* merenskyite (PdTe2), Br incorporated on the Te sublattice, 1 of 18 replaced: SevenNet-0 (machine-learned potential) ΔE_sub -0.15 eV
* Ag2HgGeSSe3 in Cm, No. 8, Ga incorporated on the Ge sublattice, 1 of 4 replaced: HSE (remark: doubtful: it includes the strain energy of another functional's geometry) ΔE_sub -0.15 eV
* Sc4Hf3ZrN8 in R-3m, P substituting for N (next to 2 Hf, 3 Sc and 1 Zr), 1 in 16: optB86b-vdW (remark: doubtful: it includes the strain energy of another functional's geometry) ΔE_sub 3.71 eV
* Y2GeO5 in C2/c, No. 15, P incorporated on the Ge sublattice, 1 of 4 replaced: LDA (remark: doubtful: it includes the strain energy of another functional's geometry) ΔE_sub 0.43 eV
* Sr2TeI2 in P-3m1, No. 164, Se incorporated on the Te sublattice, 1 of 7 replaced: PET-OMat-S+D3(BJ) (machine-learned potential) ΔE_sub -0.57 eV
* Cu2AlBSe4 in I-4, No. 82, Ni incorporated on the B sublattice, 1 of 4 replaced: r²SCAN ΔE_sub -0.07 eV
* bixbyite In2O3, Fe incorporated on the In sublattice (site 1 of 2), 1 of 16 replaced: r²SCAN+rVV10 ΔE_sub 1.01 eV
* ferroelectric LiTaO3 in R3c, Rh substituting for Ta, 1 in 8: PET-OMat-S (machine-learned potential) ΔE_sub 8.99 eV
* magnesium palladium oxide (Mg2PdO4) in Cmmm, No. 65, Pt incorporated on the Pd sublattice, 1 of 4 replaced: SevenNet-l3i5 (machine-learned potential) ΔE_sub -0.63 eV
* ZrCu4Al8 in C2/m, Ga substituting for Al (12-fold site), 1 in 16: r²SCAN+D3(BJ) (remark: doubtful: it includes the strain energy of another functional's geometry) ΔE_sub 0.25 eV
* Cr3Ge in Pm-3n, Sn substituting for Ge, 1 in 8: r²SCAN ΔE_sub 1.80 eV
* pyrite-type ZnO2, Cd incorporated on the Zn sublattice, 1 of 16 replaced: r²SCAN ΔE_sub 0.95 eV
* Mg2Zn5S7 in R3m, Cd substituting for Zn (site 5 of 5), 1 in 15: SOGGA (remark: doubtful: it includes the strain energy of another functional's geometry) ΔE_sub 0.43 eV
* intermetallic Ca3YAl8 in P3m1, No. 156, Ti incorporated on the Ca sublattice (next to 12 Al and 4 Ca), 1 of 9 replaced: r²SCAN+D3(BJ) ΔE_sub 0.80 eV
* Ba3V4O13 in C2/c, Br substituting for O (site 1 of 7), 1 in 26: HSE ΔE_sub 3.82 eV
* YB2C in Pbam, No. 55, P incorporated on the B sublattice (next to 1 B and 2 C), 1 of 16 replaced: BEEF-vdW (remark: doubtful: it includes the strain energy of another functional's geometry) ΔE_sub 1.45 eV
* chalcopyrite CuAlS2 in I-42d, P substituting for Al, 1 in 8: GGA-PBEsol ΔE_sub 3.78 eV
* eta-carbide-type Ti4Cu2O, Zr incorporated on the Ti sublattice (6-fold site), 1 of 16 replaced: r²SCAN ΔE_sub 0.51 eV
* FeCo7Ni2 in P-1, Mn substituting for Co (next to 9 Co, 1 Fe and 2 Ni), 1 in 21: r²SCAN ΔE_sub -0.06 eV
* lanthanum rhodium silicide (LaRhSi) in P213, No. 198, Ga incorporated on the Si sublattice, 1 of 8 replaced: r²SCAN+SOC (remark: doubtful: it includes the strain energy of another functional's geometry) ΔE_sub 0.85 eV
* CaLaCuSe2Te in Cmcm, No. 63, As incorporated on the Te sublattice, 1 of 6 replaced: MS-B86bl (remark: doubtful: it includes the strain energy of another functional's geometry) ΔE_sub 1.32 eV
* Cu2InAlS3Se in P1, No. 1, Hg incorporated on the Cu sublattice (site 1 of 2), 1 of 8 replaced: TM (remark: doubtful: it includes the strain energy of another functional's geometry) ΔE_sub 1.45 eV
* Ga3AlSe4 in P3m1, I substituting for Se (site 5 of 8), 1 in 24: rVV10 (remark: doubtful) ΔE_sub 1.10 eV
* HfZrNi2Ge4 in P4mm, Pt substituting for Ni, 1 in 8: LDA (remark: doubtful: it includes the strain energy of another functional's geometry) ΔE_sub -0.04 eV
* tantalum niobium aluminum boride (TaNb2AlB8) in P6/mmm, No. 191, S incorporated on the B sublattice (site 2 of 2), 1 of 32 replaced: r²SCAN ΔE_sub 4.10 eV
* intermetallic Sc2RuBi in P4/mmm, No. 123, Hf incorporated on the Sc sublattice, 1 of 16 replaced: MACE-MPA-0 (machine-learned potential) ΔE_sub 0.35 eV
* BaCaZnSb2 in Cmc21, Ge substituting for Sb (8-fold site), 1 in 12: PET-OMat-S (machine-learned potential) ΔE_sub 1.06 eV
* intermetallic Co4Pd3Ni3 in Cm, No. 8, Cu incorporated on the Ni sublattice (next to 5 Co, 4 Ni and 3 Pd), 1 of 9 replaced: PET-OMat-S (machine-learned potential) ΔE_sub 0.13 eV
* gamma-GaSe in R3m, No. 160, Ca incorporated on the Ga sublattice (site 1 of 2), 1 of 14 replaced: rVV10 ΔE_sub -1.09 eV
* MgTi2Sn in P4/mmm, Pb substituting for Mg, 1 in 8: LDA (remark: doubtful: it includes the strain energy of another functional's geometry) ΔE_sub 0.33 eV
* ordered Sc0.75In0.25N in Cmmm, No. 65, Zr incorporated on the Sc sublattice (site 3 of 3), 1 of 12 replaced: GGA-PBEsol ΔE_sub 0.13 eV
* calcium palladium copper phosphide (Ca2PdCuP2) in P-6m2, No. 187, Zr incorporated on the Ca sublattice, 1 of 18 replaced: r²SCAN (remark: doubtful) ΔE_sub 0.14 eV